When a perfect crystal of fcc Cu (pulled normal to (320) at 0 K with the lateral lattice held and no shear, in its smallest cell, which allows no slip, tension positive) is calculated with RPBE, the normal stress (at 36% strain) is 16.7 GPa, the normal stress (at 36.75% strain) is 16.7 GPa, the normal stress (at 37.5% strain) is 16.7 GPa, the normal stress (at 39% strain) is 16.7 GPa, the normal stress (at 42% strain) is 16.6 GPa and the normal stress (at 45% strain) is 16.5 GPa.